First-principles data

crystal	system	method	remark	C_Q(¹⁷O) [MHz]
a-InGaZnO4	O atom (bonded to 1 In, 1 Ga and 1 Zn at 1.84 to 2.14 Å), pristine, quenched model 5	r2SCAN with semicore states	such values missed their lab check; a learned potential made the glass	3.73